Computed values

According to DFT-r2SCAN, Pd on the B site in tantalum diboride (#191) has a net Bader charge of palladium of -1.29 e, an atomic magnetic moment of palladium of 0 Bohr magnetons, a V$_{rel}$ of 14.6 Å3 and a closest Pd-B contact of 2.00 Å.
At the DFT-r2SCAN level, interstitially incorporated Pd in amorphous Ta$_{39}$Al$_{14}$N$_{47}$ (optimized from starting points in the largest free-volume pockets, avg. over sites) (remark: a learned potential made the glass) shows a Bader charge of Pd at the saddle point of the lowest-barrier hop of -1.12 e, a V$_B$(Pd) at the TS of the lowest-E$_a$ hop of 21.6 Å3, a Pd magnetic moment at the saddle point of the easiest hop of 0 Bohr magnetons and a d$_{NN}$(Pd) at the saddle point of the lowest-barrier hop of 2.26 Å.